First-principles data

With TASK, we obtain for H_i close to the Ge(001)–Al2O3 boundary (0.3 Å into the Ge from interface 2, the lower (001) face of Ge against Al2O3, bonded to 1 O at charge +1, bonded to 1 O at charge -1) (remark: one site in one model; one charge is only metastable; its rebonding leaves an atom further out short of a bond; the H stays a proton, with its electrons on the stack's own atoms; its depth differs with its charge; the same calculation in HSE06 missed its lab check) a Fermi energy relative to the Ge VBM at which charge states 0 and -1 are equally stable of -1.63 eV. Calculations on interstitial H near the interface of GeO2 on Ge(111) (5.8 Å into the amorphous GeO2 from interface 1, bonded to 1 O at charge +1, bonded to 1 O at charge -1) with r2SCAN (remark: one site in one model; one charge is only metastable; includes a wider rearrangement of the stack; the H stays a proton, with its electrons on the stack's own atoms; its depth differs with its charge; the same calculation in HSE06 missed its lab check) yield a Fermi energy relative to the Ge VBM at which charge states +1 and 0 are equally stable of 0.93 eV and a Fermi energy relative to the Ge VBM at which charge states +1 and -1 are equally stable of 0.52 eV.